DFT results

ZrSnF6 [P2/c, #13] by the RPA on formation and cohesion (on r2SCAN's orbitals) → RPA cohesive energy 4.99 eV atom⁻¹